DFT results

Compound & System & Functional & Remark & Segregation energy from its most stable site in bulk Mo (negative if bound) (most stable site) [eV] \\
\hline
F at a symmetric tilt GB (Σ11, GB plane (113), rotation axis [1-10]) in Mo (bcc) & solute coverage 1.01 atoms/nm² & RPBE & the same calculation in r2SCAN missed its lab check & -2.47 \\